Simulation summary

1. monoclinic Zn3PI2Br (space group Pm, no. 6): r²SCAN+rVV10 calculated smallest same-k valence-to-conduction gap with SOC 2.10 eV
2. trigonal KCuSnCl6 (space group P-31c, no. 163): r²SCAN+rVV10 calculated smallest same-k valence-to-conduction gap with SOC 0.76 eV
3. monoclinic Y2Ag2Te3S (space group Cm, no. 8): r²SCAN+rVV10 calculated smallest same-k valence-to-conduction gap with SOC 0.75 eV
4. monoclinic K8Au2O3 (space group C2/m, no. 12): r²SCAN+rVV10 calculated smallest same-k valence-to-conduction gap with SOC 1.15 eV
5. monoclinic Cs3KAu2As2 (space group Pm, no. 6): r²SCAN+rVV10 calculated smallest same-k valence-to-conduction gap with SOC 1.06 eV
6. orthorhombic RbPtPaTe3 (space group Cmcm, no. 63): r²SCAN+rVV10 calculated smallest same-k valence-to-conduction gap with SOC 0.36 eV
7. monoclinic Na2PoO2(OH)4 (space group C2/c, no. 15): r²SCAN+rVV10 calculated smallest same-k valence-to-conduction gap with SOC 2.08 eV
8. triclinic C12H4F4I2N2 (space group P-1, no. 2): r²SCAN+rVV10 calculated smallest same-k valence-to-conduction gap with SOC 2.38 eV
9. trigonal Cs2PoO3 (space group P-3, no. 147): r²SCAN+rVV10 calculated smallest same-k valence-to-conduction gap with SOC 3.74 eV
10. Te2S3Cl (space group P-1): r²SCAN+rVV10 calculated smallest same-k valence-to-conduction gap with SOC 1.30 eV
11. tetragonal BaCaSn (space group P4/nmm, no. 129): r2SCAN calculated smallest same-k valence-to-conduction gap with SOC 0.34 eV
12. monoclinic TaVIr2Si2 (space group Pm, no. 6): r2SCAN calculated smallest same-k valence-to-conduction gap with SOC 0.60 eV